Relaxed structures from a DFT study of an As dangling bond (backed by two Ga and one In) near the interface of Al2O3 on In0.5Ga0.5As(110)

They can include metastable forms and reference structures, such as a clean host or a free molecule. Learned potentials proposed many of the starting structures, and made any amorphous part.

A reaction's end (Al60As54Ga30H5In24O90, charge +1), relaxed in r2SCAN:
263
Lattice="11.849 0 0 0 12.4576 0 0.4713 -0.3127 30.4117" pbc="T T T"
As 1.655 4.267 0.144
As 7.343 8.474 0.133
As 1.614 8.399 0.156
As 1.631 0.17 0.291
As 7.553 4.492 0.454
Ga 3.075 6.359 0.474
Ga 8.876 6.657 0.647
Ga 9.019 10.14 0.644
As 7.855 0.176 0.822
Ga 2.718 10.469 0.793
Ga 2.791 2.258 0.866
Ga 8.687 2.51 1.19
H 8.728 0.024 2.043
In 0.258 4.351 2.374
In 0.266 8.388 2.413
In 6.054 8.401 2.448
In 0.137 0.103 2.454
As 10.405 6.376 2.541
In 5.961 4.389 2.624
As 4.357 6.409 2.602
As 10.444 10.428 2.604
As 4.412 10.456 2.566
In 5.891 0.122 2.682
As 4.438 2.261 2.651
As 10.486 2.286 2.745
As 1.684 0.115 4.603
As 1.695 4.296 4.598
As 7.636 4.272 4.642
Ga 9.018 6.347 4.641
As 1.704 8.409 4.613
As 7.619 8.399 4.569
Ga 8.986 10.465 4.645
As 7.608 0.098 4.676
Ga 3.037 2.209 4.712
Ga 3.088 6.355 4.697
Ga 3.055 10.489 4.66
Ga 8.979 2.185 4.756
In 0.109 0.079 6.703
In 0.104 4.243 6.689
In 6.034 4.241 6.744
As 4.441 6.315 6.742
As 10.354 6.312 6.716
In 6.042 8.385 6.687
In 11.942 8.394 6.686
As 4.436 10.462 6.7
As 10.347 10.47 6.7
In 6.023 0.087 6.78
As 4.425 2.166 6.758
As 10.365 2.157 6.776
As 1.699 0.058 8.783
As 7.627 0.066 8.841
Ga 3.051 2.145 8.834
Ga 8.992 2.136 8.842
As 1.685 4.216 8.785
As 7.632 4.209 8.819
Ga 3.049 6.293 8.787
Ga 8.997 6.287 8.808
As 1.684 8.368 8.765
As 7.64 8.364 8.767
Ga 3.06 10.437 8.762
Ga 8.989 10.45 8.78
As 4.438 6.255 10.818
In 6.038 8.321 10.849
As 4.461 10.407 10.784
As 10.34 10.421 10.84
In 6.016 0.049 10.923
In 11.956 0.035 10.874
As 4.418 2.112 10.906
As 10.352 2.113 10.902
In 6.029 4.18 10.904
In 11.962 4.178 10.895
As 10.363 6.257 10.884
In 11.953 8.349 10.87
As 1.742 -0.027 12.928
As 1.754 4.152 12.949
Ga 3.09 6.239 12.873
As 1.741 8.324 12.913
As 7.601 8.289 12.949
Ga 3.144 10.385 12.857
Ga 8.898 10.414 12.857
As 7.572 0.047 13.021
Ga 3.096 2.061 13.018
Ga 8.959 2.092 12.963
As 7.591 4.174 13.014
Ga 8.985 6.234 12.959
In 11.833 -0.082 14.869
As 10.443 2.087 14.944
As 10.247 10.325 14.869
As 4.57 10.43 14.864
In 12.032 4.135 15.035
As 4.355 6.203 14.981
As 10.437 6.215 14.989
In 5.987 8.249 15.037
In 11.947 8.375 14.965
In 5.966 4.121 15.112
As 4.435 2.021 15.156
In 6.228 0.026 15.327
Ga 2.594 6.459 16.7
Ga 3.04 10.34 16.743
As 1.584 -0.097 16.924
Ga 2.784 2.012 17.02
As 7.893 3.878 16.958
Ga 9.018 6.05 16.989
Ga 8.918 10.276 16.95
Ga 9.526 1.839 17.231
As 7.564 8.077 17.157
As 1.401 8.511 17.17
As 1.484 4.246 17.323
As 7.815 0.011 17.462
H 4.021 10.498 17.982
H 7.165 4.009 18.279
O 3.574 6.589 18.336
O 10.327 9.931 18.305
O 10.783 2.744 18.43
O 9.974 5.49 18.843
O 3.403 1.39 18.89
O 10.447 0.399 19.096
O 4.983 4.002 19.127
Al 11.32 4.359 19.053
Al 10.988 11.277 19.232
Al 2.104 0.081 19.284
Al 3.786 5.217 19.39
Al 3.855 7.781 19.595
Al 7.036 8.383 19.606
O 5.154 8.961 19.573
Al 9.739 9.031 19.736
O 8.054 9.807 19.697
O 0.801 11.112 19.74
Al 11.159 1.749 19.949
O 8.755 7.591 19.864
Al 4.031 2.615 19.983
O 6.278 11.488 20.065
O 2.781 4.009 20.227
Al 9.005 5.96 20.247
O 1.107 1.301 20.264
Al 4.857 10.55 20.317
O 3.202 11.224 20.271
O 5.946 2.23 20.399
Al 6.249 3.947 20.379
O 0.726 5.647 20.43
O 2.297 8.308 20.38
O 7.353 5.317 20.537
O 4.519 6.425 20.525
Al 1.889 10.053 20.564
Al 6.329 0.605 20.736
O 10.945 3.539 20.715
O 11.263 8.455 20.714
O 10.073 10.664 20.798
Al 8.114 11.126 20.779
Al 0.791 7.33 20.917
O 8.052 0.448 21.12
O 6.694 7.875 21.384
Al 1.664 4.541 21.486
Al 5.942 6.246 21.598
O 10.683 1.139 21.709
O 3.56 2.071 21.672
Al 1.868 1.714 21.786
O 5.451 4.419 21.911
O 9.835 5.863 21.871
Al 11.165 9.873 22.015
O 5.266 0.345 22.07
O 4.988 10.114 22.097
Al 9.02 1.338 22.23
Al 10.226 4.127 22.229
O 1.174 9.899 22.18
O 7.778 10.39 22.41
O 1.149 3.125 22.521
Al 6.455 9.176 22.544
O 8.756 3.073 22.61
O 2.627 5.362 22.716
O 0.571 7.017 22.732
O 1.432 0.428 22.959
Al 4.843 1.905 22.982
Al 10.63 7.087 23.004
Al 11.485 0.354 23.063
O 5.198 6.515 23.17
Al 4.78 11.536 23.222
Al 4.326 4.946 23.324
O 10.428 8.815 23.251
O 11.042 11.18 23.342
O 8.938 0.369 23.716
O 11.143 4.29 23.719
Al 1.958 9.591 23.733
O 6.466 1.897 23.888
Al 1.959 6.532 23.913
O 2.877 8.104 23.853
Al 7.973 11.311 23.942
O 4.288 3.34 24.044
Al 7.612 3.229 24.105
O 3.213 10.822 24.121
O 4.121 0.662 24.16
O 6.131 8.659 24.183
O 6.278 11.613 24.187
Al 0.481 2.909 24.296
O 11.194 1.474 24.389
Al 4.518 7.56 24.4
Al 2.375 0.493 24.477
O 10.122 6.596 24.614
O 6.932 4.676 24.654
Al 10.732 10.003 24.66
O 3.602 5.938 24.913
O 0.675 9.618 24.948
O 2.077 2.164 24.958
O 8.916 10.249 24.999
Al 9.508 1.213 25.22
Al 6.008 0.601 25.263
Al 11.23 5.229 25.259
O 8.839 2.857 25.36
O 0.907 6.288 25.387
Al 3.71 2.715 25.576
O 12.08 3.735 25.872
Al 6.54 8.395 25.892
O 2.117 -0.26 26.038
O 7.713 0.439 25.975
Al 3.369 10.953 25.951
O 7.519 6.911 26.076
Al 9.266 6.91 26.13
O 4.832 8.032 26.134
O 5.034 1.741 26.349
Al 6.846 5.216 26.286
O 4.97 11.394 26.297
O 10.805 10.331 26.54
Al 3.798 5.525 26.642
O 3.001 3.907 26.741
O 10.189 5.535 26.767
O 2.593 9.585 26.751
Al 0.767 9.816 26.773
Al 8.903 9.994 26.792
O 10.087 1.316 26.882
O 7.108 9.706 26.912
O 5.38 5.307 27.106
Al 1.2 6.703 27.123
Al 8.987 2.97 27.167
Al 1.337 3.584 27.247
O 9.473 8.284 27.207
O 2.908 6.861 27.45
O 7.745 4.231 27.488
O 12.174 8.168 27.544
Al 3.768 8.458 27.523
Al 7.912 0.285 27.734
Al 5.759 10.664 27.698
Al 1.837 0.223 27.836
O 0.981 1.879 27.822
O 0.734 5.18 27.946
O 0.705 11.275 27.936
O 9.008 11.367 27.949
Al 4.996 1.142 28.092
Al 11.123 1.768 28.198
O 6.294 -0.196 28.312
O 3.465 0.428 28.254
O 8.062 1.931 28.331
Al 10.798 11.2 28.34
O 10.413 3.394 28.357
Al 10.855 5.112 28.36
O 4.745 9.504 28.478
Al 10.676 8.155 28.559
Al 6.937 3.276 28.85
O 5.434 2.501 29.054
O 10.872 0.369 29.275
O 10.489 6.538 29.327
O 10.598 9.725 29.38
H 4.65 6.051 29.77
H 10.155 0.398 29.954

A reaction's end (Al60As54Ga30H5In24O90, charge +1), relaxed in r2SCAN:
263
Lattice="11.849 0 0 0 12.4576 0 0.4713 -0.3127 30.4117" pbc="T T T"
Ga 3.164 9.902 0.043
As 1.865 4.051 0.051
As 1.767 7.98 0.08
As 7.422 8.382 0.201
Ga 3.317 6.067 0.432
As 7.571 12.329 0.406
As 7.863 4.114 0.484
Ga 3.645 2.495 0.566
Ga 8.873 6.474 0.676
Ga 9.087 1.692 0.774
Ga 8.898 10.265 0.766
As 2.925 12.12 0.944
In 0.402 4.154 2.265
In 0.395 8.274 2.354
In 6.079 8.383 2.415
As 10.723 2.007 2.542
As 10.56 6.23 2.47
As 10.609 10.344 2.543
As 4.378 10.698 2.501
In 0.511 12.347 2.497
In 6.266 0.088 2.627
In 6.324 4.369 2.608
As 4.528 6.293 2.592
As 4.784 2.255 2.695
As 1.811 4.229 4.523
As 7.738 8.384 4.51
Ga 9.253 2.087 4.616
Ga 9.196 6.302 4.581
As 1.855 8.361 4.552
Ga 9.205 10.401 4.614
As 7.86 0.032 4.67
As 1.877 0.098 4.703
Ga 3.223 2.2 4.659
As 7.898 4.199 4.654
Ga 3.213 6.282 4.658
Ga 3.175 10.471 4.68
In 0.235 4.217 6.637
In 0.264 8.355 6.648
In 0.213 0.055 6.735
In 6.184 0.053 6.711
As 4.585 2.136 6.721
As 10.5 2.138 6.733
In 6.213 4.193 6.7
As 4.585 6.255 6.697
As 10.492 6.305 6.689
In 6.192 8.33 6.653
As 4.601 10.415 6.676
As 10.5 10.412 6.703
As 1.804 4.197 8.744
As 1.829 8.341 8.74
Ga 3.197 10.415 8.733
As 1.832 0.034 8.781
As 7.743 0.045 8.807
Ga 3.178 2.127 8.795
Ga 9.104 2.12 8.801
As 7.753 4.196 8.809
Ga 3.188 6.261 8.751
Ga 9.125 6.271 8.786
As 7.756 8.337 8.752
Ga 9.105 10.424 8.76
As 4.533 6.244 10.809
In 0.211 8.341 10.828
In 6.132 8.311 10.823
As 4.563 10.404 10.773
As 10.44 10.411 10.826
In 0.205 0.03 10.853
In 6.117 0.05 10.884
As 4.51 2.109 10.892
As 10.449 2.107 10.875
In 0.214 4.168 10.853
In 6.128 4.173 10.882
As 10.468 6.251 10.873
Ga 3.212 10.394 12.833
Ga 8.975 10.42 12.835
As 1.807 -0.02 12.925
Ga 9.042 2.102 12.942
As 1.814 4.159 12.938
Ga 3.158 6.242 12.855
Ga 9.068 6.244 12.947
As 1.81 8.331 12.898
As 7.678 8.295 12.931
As 7.653 0.059 12.994
Ga 3.162 2.07 13.003
As 7.672 4.182 13.001
As 4.628 10.454 14.838
In 11.877 -0.062 14.857
In 12 8.405 14.948
As 10.287 10.344 14.868
As 10.486 2.107 14.955
In 12.075 4.159 15.023
As 4.405 6.219 14.97
As 10.48 6.245 15.007
In 6.034 8.267 15.001
In 6.018 4.136 15.082
As 4.473 2.046 15.154
In 6.271 0.056 15.283
Ga 2.63 6.496 16.68
Ga 3.115 10.399 16.733
As 1.625 -0.064 16.909
Ga 8.899 10.305 16.918
Ga 2.796 2.057 17.019
As 7.904 3.907 16.961
Ga 9.015 6.088 16.99
As 1.468 8.574 17.148
Ga 9.539 1.864 17.242
As 7.547 8.11 17.162
As 1.499 4.294 17.329
As 7.807 0.036 17.441
H 4.096 10.589 17.967
H 7.138 4.04 18.263
O 3.564 6.621 18.342
O 10.264 9.97 18.31
O 10.784 2.807 18.444
O 3.35 1.428 18.922
O 9.932 5.545 18.871
O 10.388 0.463 19.089
Al 11.288 4.424 19.095
O 4.921 4.034 19.164
Al 10.897 11.328 19.235
Al 2.036 0.127 19.284
Al 3.716 5.247 19.402
Al 3.782 7.811 19.613
Al 6.955 8.421 19.625
O 5.078 8.995 19.608
Al 9.65 9.073 19.727
O 7.962 9.849 19.712
O 0.716 11.164 19.719
O 8.665 7.632 19.888
Al 11.091 1.804 19.968
Al 3.958 2.653 20.018
O 6.188 11.543 20.091
O 1.033 1.344 20.273
O 2.714 4.049 20.266
Al 8.926 5.999 20.253
Al 4.773 10.591 20.34
O 3.115 11.245 20.262
Al 6.171 3.988 20.427
O 0.636 5.665 20.436
O 2.211 8.328 20.382
O 5.866 2.274 20.46
Al 1.792 10.078 20.526
O 7.272 5.358 20.561
O 4.427 6.455 20.562
O 10.857 3.575 20.74
O 11.186 8.497 20.685
Al 6.249 0.649 20.784
O 9.98 10.711 20.791
Al 8.018 11.168 20.797
Al 0.699 7.36 20.917
O 7.974 0.491 21.146
O 6.607 7.918 21.415
Al 1.586 4.576 21.515
Al 5.853 6.291 21.633
O 10.591 1.177 21.731
O 3.472 2.094 21.701
Al 1.774 1.748 21.803
O 9.745 5.897 21.88
O 5.375 4.462 21.961
Al 11.073 9.91 21.992
O 5.217 0.395 22.142
O 1.077 9.936 22.146
O 4.895 10.177 22.138
Al 10.128 4.163 22.243
Al 8.933 1.374 22.273
O 7.645 10.461 22.436
O 1.06 3.16 22.545
O 8.658 3.115 22.638
Al 6.351 9.216 22.574
O 2.532 5.408 22.746
O 0.477 7.054 22.735
O 1.323 0.451 22.955
Al 4.746 1.956 23.014
Al 10.531 7.113 23.014
Al 11.38 0.38 23.086
O 5.112 6.564 23.207
O 10.32 8.841 23.206
O 10.927 11.204 23.325
Al 4.697 11.591 23.288
Al 4.233 4.996 23.361
O 11.035 4.332 23.733
Al 1.852 9.621 23.694
O 8.816 0.411 23.768
O 6.373 1.982 23.95
Al 1.858 6.583 23.94
O 2.794 8.152 23.867
Al 7.85 11.347 23.986
Al 7.542 3.308 24.141
O 4.183 3.383 24.082
O 3.08 10.88 24.115
O 4.012 0.726 24.194
O 6.018 8.715 24.223
Al 12.219 2.939 24.317
O 6.16 11.687 24.312
O 11.085 1.5 24.414
Al 4.428 7.61 24.439
Al 2.273 0.491 24.459
O 10.013 6.656 24.629
Al 10.615 9.997 24.619
O 6.841 4.732 24.717
O 3.503 5.99 24.928
O 0.611 9.649 24.925
O 1.955 2.157 24.972
O 8.746 10.223 24.992
Al 6.016 0.752 25.293
Al 9.404 1.24 25.291
Al 11.119 5.277 25.273
O 8.731 2.895 25.402
O 0.792 6.347 25.412
Al 3.578 2.703 25.58
O 11.996 3.797 25.869
Al 6.453 8.459 25.931
Al 3.154 10.888 25.946
O 1.974 -0.257 26.021
O 7.635 0.477 26.066
O 7.403 6.957 26.118
Al 9.156 6.97 26.156
O 4.723 8.123 26.195
O 4.892 1.72 26.43
Al 6.737 5.254 26.36
O 10.681 10.264 26.394
O 4.726 11.184 26.406
Al 3.667 5.525 26.637
O 2.889 3.909 26.739
O 10.072 5.583 26.771
Al 0.541 9.861 26.794
Al 8.878 10.043 26.805
O 9.979 1.393 26.941
O 2.389 9.603 26.871
O 7.019 9.734 27.009
O 5.242 5.353 27.125
Al 8.841 2.983 27.219
Al 1.052 6.747 27.168
Al 1.218 3.632 27.266
O 9.341 8.316 27.27
O 2.777 6.86 27.426
Al 3.589 8.449 27.543
O 7.579 4.239 27.577
O 12.031 8.211 27.613
Al 1.631 0.311 27.704
O 0.837 1.946 27.812
Al 5.629 10.612 27.755
Al 7.778 0.256 27.868
O 9.003 11.43 27.931
O 0.616 5.204 27.984
O 0.453 11.423 27.958
Al 4.786 1.07 28.143
O 6.085 -0.213 28.284
Al 10.989 1.824 28.286
O 7.861 1.936 28.328
O 3.185 0.495 28.391
O 10.278 3.457 28.363
Al 10.721 5.156 28.366
Al 10.52 8.216 28.629
O 4.577 9.452 28.66
Al 10.646 11.441 28.734
Al 6.855 3.25 29.009
O 5.299 2.362 29.293
O 10.417 6.571 29.351
O 10.496 9.791 29.44
O 10.738 0.619 29.511
H 4.953 5.744 29.786
H 0.619 10.194 30.335
H 1.114 10.749 30.346

A reaction's end (Al60As54Ga30H5In24O90, charge +1), relaxed in r2SCAN:
263
Lattice="11.849 0 0 0 12.4576 0 0.4713 -0.3127 30.4117" pbc="T T T"
As 7.338 8.456 0.119
As 1.589 4.248 0.15
As 1.542 8.363 0.16
As 1.542 0.158 0.383
As 7.574 4.445 0.453
Ga 3.025 6.334 0.475
Ga 8.863 6.638 0.64
Ga 8.986 10.173 0.613
As 7.796 0.1 0.79
Ga 2.63 10.427 0.813
Ga 2.713 2.255 0.903
Ga 8.69 2.393 1.086
H 8.635 -0.022 2.042
In 0.201 4.316 2.389
In 0.221 8.365 2.436
In 6.015 8.38 2.418
As 10.371 6.351 2.55
In 0.076 0.068 2.565
In 5.857 0.078 2.633
As 4.404 2.225 2.64
In 5.944 4.35 2.593
As 4.332 6.373 2.586
As 4.35 10.428 2.558
As 10.393 10.393 2.607
As 10.429 2.25 2.729
As 7.59 4.248 4.636
As 1.662 4.265 4.596
Ga 8.971 6.324 4.637
As 1.676 8.376 4.62
As 7.568 8.376 4.558
Ga 8.935 10.442 4.641
As 1.67 0.085 4.651
As 7.552 0.072 4.662
Ga 3.015 2.186 4.714
Ga 8.925 2.158 4.738
Ga 3.062 6.322 4.685
Ga 3.025 10.453 4.671
In 11.917 0.054 6.728
In 6.004 4.218 6.744
In 11.917 4.217 6.685
As 4.407 6.287 6.737
As 10.316 6.287 6.709
In 6.011 8.356 6.686
In 11.906 8.366 6.686
As 4.411 10.435 6.705
As 10.31 10.443 6.693
In 5.994 0.063 6.779
As 4.398 2.143 6.761
As 10.324 2.133 6.759
As 1.671 0.037 8.794
As 7.601 0.044 8.838
Ga 3.02 2.126 8.832
Ga 8.965 2.116 8.835
As 1.652 4.195 8.781
As 7.606 4.188 8.817
Ga 3.017 6.271 8.782
Ga 8.971 6.266 8.806
As 1.654 8.347 8.764
As 7.613 8.341 8.764
Ga 3.031 10.414 8.763
Ga 8.962 10.427 8.776
As 4.413 6.238 10.811
In 6.015 8.303 10.847
As 4.438 10.389 10.783
As 10.315 10.402 10.836
In 5.993 0.031 10.919
In 11.931 0.017 10.883
As 4.395 2.095 10.901
As 10.327 2.095 10.896
In 6.004 4.163 10.902
In 11.937 4.159 10.895
As 10.34 6.24 10.881
In 11.929 8.332 10.87
As 1.726 -0.04 12.931
As 1.737 4.14 12.945
Ga 3.072 6.227 12.869
As 1.723 8.311 12.909
As 7.58 8.276 12.947
Ga 3.127 10.371 12.858
Ga 8.876 10.401 12.854
As 7.551 0.034 13.018
Ga 3.078 2.049 13.015
Ga 8.938 2.079 12.958
As 7.569 4.16 13.01
Ga 8.963 6.221 12.954
In 11.819 -0.089 14.869
As 10.43 2.081 14.935
As 10.235 10.317 14.861
As 4.551 10.421 14.869
In 12.02 4.128 15.031
As 4.34 6.196 14.978
As 10.419 6.204 14.98
In 5.973 8.242 15.039
In 11.928 8.362 14.958
In 5.951 4.115 15.112
As 4.423 2.013 15.151
In 6.214 0.017 15.326
Ga 2.583 6.458 16.699
Ga 3.011 10.327 16.741
As 1.572 -0.097 16.925
Ga 8.918 10.278 16.947
Ga 2.776 2.012 17.014
As 7.885 3.876 16.953
Ga 9.011 6.049 16.986
Ga 9.516 1.842 17.221
As 7.562 8.078 17.153
As 1.374 8.498 17.166
As 1.476 4.244 17.318
As 7.811 0.011 17.457
H 3.987 10.47 17.985
H 7.169 3.996 18.282
O 3.57 6.598 18.331
O 10.335 9.939 18.298
O 10.771 2.743 18.423
O 9.974 5.493 18.833
O 3.406 1.398 18.882
Al 11.315 4.356 19.037
O 10.448 0.402 19.102
O 4.985 4.014 19.117
Al 11.001 11.283 19.222
Al 2.11 0.091 19.279
Al 3.79 5.229 19.388
Al 3.866 7.793 19.585
Al 7.048 8.394 19.599
O 5.166 8.972 19.565
Al 9.751 9.041 19.731
O 8.066 9.817 19.694
O 0.812 11.12 19.737
Al 11.16 1.755 19.946
O 8.767 7.6 19.855
Al 4.04 2.624 19.974
O 6.292 11.5 20.055
O 2.788 4.017 20.224
Al 9.015 5.97 20.24
O 1.111 1.311 20.257
Al 4.871 10.562 20.309
O 3.216 11.239 20.27
O 5.957 2.241 20.381
Al 6.257 3.958 20.364
O 0.739 5.662 20.429
O 2.311 8.323 20.372
O 7.362 5.329 20.529
O 4.532 6.437 20.516
Al 1.905 10.066 20.56
Al 6.348 0.618 20.72
O 10.951 3.549 20.706
O 11.274 8.465 20.711
O 10.086 10.674 20.793
Al 8.133 11.138 20.774
Al 0.805 7.344 20.911
O 8.068 0.461 21.118
O 6.707 7.885 21.375
Al 1.673 4.555 21.48
Al 5.957 6.255 21.587
O 10.693 1.154 21.713
O 3.573 2.077 21.665
Al 1.877 1.729 21.775
O 5.459 4.427 21.898
O 9.846 5.875 21.864
Al 11.177 9.887 22.009
O 5.296 0.363 22.063
O 5.009 10.127 22.087
Al 9.03 1.349 22.236
Al 10.235 4.139 22.223
O 1.187 9.911 22.174
O 7.795 10.404 22.406
O 1.157 3.137 22.514
Al 6.474 9.187 22.534
O 8.769 3.083 22.615
O 2.64 5.372 22.711
O 0.586 7.033 22.728
O 1.442 0.442 22.949
Al 4.864 1.917 22.975
Al 10.643 7.102 22.996
Al 11.496 0.368 23.065
O 5.218 6.522 23.161
O 10.441 8.83 23.246
Al 4.801 11.55 23.208
Al 4.34 4.957 23.313
O 11.056 11.194 23.337
O 8.95 0.379 23.722
O 11.152 4.302 23.713
Al 1.974 9.598 23.723
O 2.897 8.114 23.841
O 6.481 1.908 23.899
Al 1.976 6.545 23.905
Al 7.987 11.32 23.939
O 4.307 3.352 24.036
O 4.137 0.67 24.143
Al 7.633 3.236 24.115
O 3.237 10.823 24.102
O 6.153 8.672 24.173
O 6.291 11.621 24.186
Al 0.49 2.922 24.29
O 11.208 1.481 24.399
Al 4.54 7.571 24.389
Al 2.394 0.515 24.456
O 10.139 6.613 24.608
O 6.96 4.689 24.655
Al 10.747 10.017 24.655
O 2.093 2.181 24.949
O 3.621 5.952 24.904
O 0.691 9.629 24.94
O 8.932 10.262 24.999
Al 9.516 1.211 25.237
Al 6.018 0.606 25.269
Al 11.244 5.247 25.251
O 8.861 2.86 25.372
O 0.925 6.303 25.379
Al 3.723 2.734 25.568
O 12.096 3.754 25.862
Al 6.563 8.417 25.884
Al 3.393 10.953 25.923
O 2.147 -0.249 26.011
O 7.724 0.447 25.984
O 7.541 6.935 26.071
Al 9.289 6.934 26.128
O 4.855 8.048 26.121
O 5.022 1.738 26.348
Al 6.869 5.24 26.283
O 4.982 11.415 26.298
O 10.827 10.36 26.534
Al 3.819 5.543 26.634
O 3.02 3.928 26.731
O 2.615 9.591 26.728
O 10.211 5.558 26.762
Al 0.787 9.823 26.765
Al 8.925 10.018 26.796
O 10.095 1.3 26.906
O 7.127 9.73 26.91
O 5.401 5.332 27.1
Al 1.218 6.72 27.114
Al 8.997 2.989 27.176
Al 1.357 3.609 27.233
O 9.496 8.308 27.207
O 2.926 6.879 27.44
O 7.762 4.256 27.488
O 12.19 8.184 27.537
Al 3.789 8.47 27.505
Al 7.924 0.304 27.747
Al 5.771 10.678 27.699
Al 1.856 0.24 27.77
O 1.013 1.9 27.787
O 0.755 5.198 27.939
O 0.748 11.275 27.928
O 9.037 11.398 27.954
Al 4.986 1.151 28.098
Al 11.156 1.788 28.185
O 6.299 -0.18 28.316
O 3.453 0.435 28.298
O 8.064 1.954 28.328
O 10.436 3.41 28.34
Al 10.822 11.228 28.333
Al 10.874 5.13 28.355
O 4.757 9.513 28.468
Al 10.697 8.172 28.565
Al 6.935 3.298 28.841
O 5.431 2.525 29.031
O 10.998 0.393 29.288
O 10.5 6.55 29.325
O 10.614 9.75 29.372
H 4.582 6.022 29.754
H 11.784 0.281 29.901
